Computed values

Rb2TiAt6 (Fm-3m, No. 225) by r2SCAN + SOC → valence-band spin splitting 0.00 meV, spin-splitting parameter α of the valence band 0.00 eV Å, conduction band spin-splitting energy 0.00 meV, conduction-band spin-splitting coefficient α 0.00 eV Å
ZrCu6Al6 (Immm, No. 71) by r²SCAN → (ρλ)_max (worst transport axis) 17.5 ×10⁻¹⁶ Ω m²